Simulation summary

formula & symmetry & system & method & remark & result \\
\hline
Pb3LaRhTi3O12 & R3 & point defect Al_{Ti} & r²SCAN & - & width of the acceptor-related luminescence band at room temperature 0.46 eV \\
LaDyGe & I4/mmm & - & r²SCAN & 4f moments left out & net spin moment 0.27 μB/atom \\
CaCu3Ti2Ta2O12 & Pn-3 & - & r²SCAN & - & density 6.88 g cm⁻³; energy above the convex hull of competing phases 70 meV per atom; atomisation energy per atom 6.22 eV/atom; density of states at the Fermi level 0.37 per eV per atom \\
Ba3Pd2(11-20) slab & R-3 & - & r²SCAN & - & workfunction 2.29 eV \\
ScHf3Ni12 & Im-3m & - & r²SCAN & - & net spin moment 0.00 μB/atom \\
ordered Mg0.5Cd0.5GeN2 & Pc & - & HSE06+D3 & - & computed smallest direct gap 3.13 eV; density 5.80 g cm⁻³ \\
SbO2(OH) & P-1 & scheme: MBD-FI, parts: layers & HSE06+TS (on r2SCAN+D4's structures) & - & E_exf (HSE06+TS) 35.1 meV Å⁻² \\
NdCo2Al & C2/m & (001) surface & RPBE & - & ΔE_H (RPBE) -0.51 eV; ΔE_N (RPBE) -1.01 eV; ΔE_H* − ΔE_N* (RPBE) 0.50 eV \\